Simulation summary

Calculations on a slab model of the orthorhombic Pbcn HfO₂ (011) surface (free-standing, 3 cation layers) (indexed with a = 4.9 Å, b = 5.7 Å, c = 5.2 Å, no adsorbates) with r²SCAN+rVV10 (remark: this method missed its lab check; the film left that phase as it relaxed, and what it became depends on the search) yield a Δd_1,2/d_bulk (cation layers counted from the surface, average of both surfaces) of -18.4 %.
With r²SCAN+rVV10, we obtain for an unsupported (010) nanosheet comprising 6 cationic layers of orthorhombic Pca21-Hf₀.₅Zr₀.₅O₂ (peroxide-forming O adatoms at a coverage of 2 per 27 Å² on each side, polar axis along [001], Hf and Zr on alternating planes) (remark: not checked against measurements) a Δd_1,2/d_bulk (cation layers counted from the surface, average of both surfaces) of 0.3 %, a Δd_2,3/d_bulk (cation layers counted from the surface, average of both surfaces) of -0.1 % and a Δd_3,4/d_bulk (cation layers counted from the surface, average of both surfaces) of -0.1 %.
Calculations on an unsupported (111) nanosheet comprising 5 cationic layers of orthorhombic Pca21-ZrO₂ (polar axis c, in-plane lattice relaxed, with areas as cut, with 1 × (OH⁻ added on the positive face and H⁺ added on the negative face) per 46 Å² cell) with r²SCAN+rVV10 (remark: not checked against measurements) yield a relative change in interlayer spacing from the bulk value for cation layers 1 and 2 (layer 1 at the positive face of the polarisation) of 1.5 %, a relative change in interlayer spacing from the bulk value for cation layers 2 and 3 (layer 1 at the positive face of the polarisation) of 0.9 %, a relative change in interlayer spacing from the bulk value for cation layers 3 and 4 (layer 1 at the positive face of the polarisation) of 1.4 % and a relative change in interlayer spacing from the bulk value for cation layers 4 and 5 (layer 1 at the positive face of the polarisation) of 1.0 %.